DFT results

- PdPtTe2 [#160], (11-20) face, d_slab = 8.0 Å: PBE γ_surf 0.58 J m⁻²
- rock-salt lithium hydride, (001) face, d_slab = 4.0 Å: PBE0@PBE calculated min. direct gap 5.497 eV